Q: What does PBEsol Born charges give for the cell's unreacted O-H bonds (4, held in place) around the step O-HfCl3* + NH3 → O-HfCl2(NH2)* + HCl (earlier: HfCl4 binds at O-H and loses Cl as HCl) on hydroxylated (101) face of α-cristobalite SiO2 with 4.9 OH nm⁻² present as single silanols (1.6 nm² cell) (remark: not checked against measurements; rough, from few k-points)?
A: The combined infrared band strength of their stretches prior to the step, for polarisation normal to the surface is 158 km/mol.

Q: What does PBEsol Born charges give for the cell's unreacted N-H bonds (19, held in place) around the step N-H* + Si(nPr)Cl3 → N-Si(nPr)Cl2* + HCl on β-Si3N4(0001) surface terminated with 6.0 NH2 and 6.0 NH per nm² (1.5 nm² cell) (remark: not checked against measurements; the product may have lower forms; rough, from few k-points)?
A: The total stretching-mode intensity I_IR after the reaction step (surface-normal field) is 163 km/mol.

Task: estimate the PBEsol Born charges result for the cell's unreacted O-H bonds (2, held in place) around the step O-H* + Hf(NEtMe)4 → O-Hf(NEtMe)3* + HNEtMe on Si(100)-2×1 saturated with one OH and one H per dimer (OH groups aligned on one side of the row) (1.2 nm² cell) (remark: not checked against measurements; rough, from few k-points).
Answer: combined infrared band strength of their stretches prior to the step, for polarisation normal to the surface 35 km/mol

Q: What does PBEsol Born charges give for the cell's unreacted Ge-H bonds (5, held in place) around the step Ge-H* + MoO2Cl2 → Ge-MoO2Cl* + HCl on Ge(100)-(2×1):H with one H bonded to each Ge of every dimer (1.3 nm² cell) (remark: not checked against measurements; the product may have lower forms; rough, from few k-points)?
A: The total stretching-mode intensity I_IR after the reaction step (surface-normal field) is 61 km/mol.